First-principles data

* Y2ZnSe4 (Fd-3m), at 300 K: r2SCAN+rVV10 100 × F_cubic/F_harmonic at classical thermal displacements 20, percent 4-phonon contribution to τ⁻¹ of heat-carrying phonons 9, percentage contribution of tunneling to thermal conductivity 5
* Sc2CrVO6 (R3, rhombohedral), temp. 300 K: r2SCAN+U 100 × F_cubic/F_harmonic at classical thermal displacements 15, percent 4-phonon contribution to τ⁻¹ of heat-carrying phonons 3, percentage contribution of tunneling to thermal conductivity 3
* beta-GaAlO3, temp. 300 K: r²SCAN 100 × F_cubic/F_harmonic at classical thermal displacements 13, percent 4-phonon contribution to τ⁻¹ of heat-carrying phonons 3, percentage contribution of tunneling to thermal conductivity 1
* GaSi3C3N (Pm, monoclinic), temp. 600 K: r²SCAN 100 × F_cubic/F_harmonic at classical thermal displacements 15, percent 4-phonon contribution to τ⁻¹ of heat-carrying phonons 4, percentage contribution of tunneling to thermal conductivity 0.00
* Co2Pd2O7 (Fd-3m), at 300 K: r2SCAN+U 100 × F_cubic/F_harmonic at classical thermal displacements 13, percent 4-phonon contribution to τ⁻¹ of heat-carrying phonons 6, percentage contribution of tunneling to thermal conductivity 10
* K3AuSn4 (Pmmn), at 300 K: r²SCAN 100 × F_cubic/F_harmonic at classical thermal displacements 25, percent 4-phonon contribution to τ⁻¹ of heat-carrying phonons 20, percentage contribution of tunneling to thermal conductivity 13
* Cu3TaTeSe3 (R3m), at 300 K: r²SCAN 100 × F_cubic/F_harmonic at classical thermal displacements 20, percent 4-phonon contribution to τ⁻¹ of heat-carrying phonons 7, percentage contribution of tunneling to thermal conductivity 1
* ordered In0.5Al0.5N (Pna2_1, orthorhombic), temp. 300 K: r²SCAN 100 × F_cubic/F_harmonic at classical thermal displacements 14, percent 4-phonon contribution to τ⁻¹ of heat-carrying phonons 3, percentage contribution of tunneling to thermal conductivity 0.00